We ran transition-state theory with Eckart tunneling on r²SCAN-D4//ωB97X-D3(BJ) on the gas-phase reaction of Mo(CH$_{2}$CHCHCH$_{2}$)$_{2}$ with Si$_{2}$H$_{6}$ giving the oxidative-addition product Mo(CH$_{2}$CHCHCH$_{2}$)$_{2}$(SiH$_{3}$)$_{2}$ (remark: the same calculation in ωB97M-V missed its lab check on rates; needs a change of spin, so may be far slower; may be far slower at low pressure; a path in another spin may be far faster) and found that its common logarithm of the limiting high-pressure second-order rate constant in cm³/(molecule·s) at 100 °C via the triplet pathway is -18.3, its common logarithm of the limiting high-pressure second-order rate constant in cm³/(molecule·s) at 200 °C via the triplet pathway is -17.7, its common logarithm of the limiting high-pressure second-order rate constant in cm³/(molecule·s) at 300 °C via the triplet pathway is -17.2 and its common logarithm of the limiting high-pressure second-order rate constant in cm³/(molecule·s) at 400 °C via the triplet pathway is -16.8.
When an O atom (bonded to 3 In and 1 Zn; 3.51 Å from the defect) at interstitial H (charge -1; as a hydroxyl; nearest metals Zn at 2.3 Å, In at 2.5 Å, Zn at 2.5 Å, Zn at 2.7 Å and In at 3.0 Å) in a-InZnO (In:Zn = 1:1) is calculated with r²SCAN (remark: such values missed their lab check; a learned potential made the glass; it may ionize in a larger cell; metals trap two of the electrons, and in HSE06 such forms are almost never as stable as charge +1; includes a lasting rearrangement of the glass), the C_Q (e²qQ/h) of ¹⁷O is -3.07 MHz and the electric-field-gradient (EFG) asymmetry η is 0.34.
We ran transition-state theory on rev-vdW-DF2//r²SCAN+rVV10 on the reaction AlCH3(g) + NH2* → NH(AlH(CH3))* (insertion in a surface bond) at a surface In atom on H-terminated InN(0001) apart from the reaction site (θ_H = 0.75 ML, neighbouring In site occupied by H, cell area 1.30 nm²) (remark: not checked against measurements; its electronic state is in doubt; the path was followed in a higher electronic state; the surface has already gained unpaired spins; the surface rearranged as it relaxed) and found that its log k (base 10, s⁻¹) referenced to the adsorbed state, T = 400 °C is 4.1, its log k (base 10, s⁻¹) referenced to the adsorbed state, T = 550 °C is 5.8 and its log k (base 10, s⁻¹) referenced to the adsorbed state, T = 700 °C is 7.0.
When a B atom (in B2H6; bonded to 4 H) of reacted B2H6 (rearranged) on surface-hydroxylated m-HfO$_{2}$(001) (7.6 OH_br/nm²) (surface coverage 0.95 nm⁻²) is calculated with HSE06 ΔSCF on r²SCAN+rVV10 geometries (remark: not checked against measurements; other products may be lower), the B 1s core-level shift with respect to B bound to 4 H and another B in gaseous B$_{2}$H$_{6}$ is -3.15 eV.
We ran PBEsol on HSE06 geometries on the Ag$_\text{Ga}$ defect in gallium nitride (charge +1, spin 3/2, about C3v symmetry, nucleus: Ga with 4 N at 1.94 to 1.95 Å, 6.1 Å from the atom with the most spin, mean of 6 alike) and found that its ⁶⁹Ga quadrupolar coupling constant C$_{Q}$ is 1.43 MHz and its net unpaired spin inside the atomic Voronoi polyhedron is 0.001 electrons.
When the CH$_{2}$CH* → C$_{2}$H$_{2}$* + H* step on a η2-CuAl(001) slab with Al/Cu termination, Miller indices referred to axes b < c < a is calculated with RPBE//rev-vdW-DF2 (remark: not checked against measurements), the Δ$_{r}$E for separately adsorbed species is 0.18 eV.
When a bilayer of GaSe-type Ga2SSe (S-Ga-Ga-Se from the bottom) on ZrS2 midway between AbC AccA and AbC BaaB stacking (stacking order: bottom → top, anions: uppercase, in-plane lattices: strained to match) is calculated with rev-vdW-DF2 (remark: not checked against measurements; sensitive to the choice of valence shells), the energy relative to AbC AccA stacking is 18.66 meV per unit cell and the interlayer spacing d (between the facing atomic planes) is 3.139 Å.
We ran optB88-vdW//rev-vdW-DF2 on Ir(C2H4)2Cp adsorbed on Ir(111) precovered with 1.2 (Cp) per nm² (supercell area of 1.61 nm²) (remark: the same calculation in rev-vdW-DF2 missed its lab check on clean surfaces) and found that its formation energy (against Ir(C2H4)2Cp(g)) is -1.04 eV.